When CrCS in No. 31 is calculated with DFT-LDA (remark: doubtful: the cell's symmetry or starting geometry may have kept it from a lower structure), the ΔEf is 0.12 eV/atom.